Calculated properties

Calculations on WCu (space group P-1) with PBEsol yield a mean atomic volume of 13.7 Å3/atom.
With r2SCAN, we obtain for Pb2AlTaO6 (space group Fm-3m) a mean atomic volume of 12.1 Å3/atom.
With r2SCAN, we obtain for Mo<sub>3</sub>Nb<sub>2</sub>Ta<sub>4</sub>W<sub>3</sub> (space group I4/mmm) a mean atomic volume of 16.7 Å3/atom.
With AM05, we obtain for ClCs<sub>2</sub>F<sub>3</sub>Pd (space group Amm2) a mean atomic volume of 26.1 Å3/atom.